| crystal | symmetry | system | functional | remark | result | expt. |
|---|---|---|---|---|---|---|
| MgPd2Si2 | Cmcm | - | r2SCAN meta-GGA | - | formation energy -0.5 eV per atom | - |
| silicon telluride | P-31m | - | r2SCAN+rVV10 | - | volume 28 Å³ per atom | - |
| Y6IrO12 | R-3 | +4.5% uniaxial deformation along [0001] | MACE-MPA-0 (machine-learned potential) | - | energy relative to the unstrained cell 13.84 meV/atom; uniaxial stress, positive in tension 6.589 GPa | - |
| ruthenium monosilicide | P21/c | in the unit cell of FeSi | r2SCAN meta-GGA | - | density of states within about 0.2 eV of the Fermi level 0.384 states/eV per atom | - |
| MoPt3Cu2 | P4/mmm | +1% biaxial strain in the (001) plane | r2SCAN meta-GGA | - | theoretical band gap 0.0 eV | - |
| Zr4MoGa3 | I4/mcm | at p = 4 GPa | r2SCAN meta-GGA | - | lattice constant a 10.57 Å; lattice constant c 5.213 Å; density 7.638 g/cm³; mean distance to the nearest neighbour 2.727 Å; shortest distance from Ga to its first shell of neighbours 2.607 Å; longest distance from Ga to its first shell of neighbours 3.014 Å | - |
| Fe5Pt4Ni | Pmmm | (001) biaxial strain, ε = +2.4% | DFT (PBEsol) | - | net magnetic moment 1.6 μB per atom | - |
| Ba4Zn6AlTlSn8 | I-42m | - | HSE03 | doubtful | density of states within about 0.4 eV of the Fermi level 0.226 states/eV per atom | - |
| Pb2ZnSnTe4 | R3m | - | DFT (PBEsol) | - | volume 30 Å³ per atom | - |
| Pd3Au2Ga2 | C2/m | -3% axial strain along [001] at fixed cross-section | HSE12s | - | density of states within about 0.2 eV of the Fermi level 0.256 states/eV per atom; energy relative to the unstrained cell 7.665 meV/atom; uniaxial stress, positive in tension -5.220 GPa | - |
| YbAs | Fm-3m | - | HISS | without LO-TO splitting | highest zone-center phonon frequency 164 cm⁻¹ | - |
| hexagonal lanthanum oxide | P-3m1 | - | QSGW | - | theoretical band gap 6.4 eV | band gap 6.0 eV (indirect, approximate) |